Computed values

compound	space group	theory	result
La3NiN	Pnma	DFT (r2SCAN)	worst-axis ρ$_{0λ}$ 38.4 ×10⁻¹⁶ Ω m²
BiLaCl$_{6}$	C2/m	r²SCAN shifted to the HSE06 gap+SOC	b-axis refractive index at 589 nm 1.99; RI at 589 nm (vibration direction 31° from a) 2.09; refractive index n for 589 nm light polarised at 47° to the c axis 2.11
Au$_{4}$AgCu	C2/m	DFT (r2SCAN)	E$_{form}$ -0.03 eV atom⁻¹
Al$_{7}$FeBi$_{4}$O$_{18}$	P2	r²SCAN+U	magnetic moment 0.00 μ_B/atom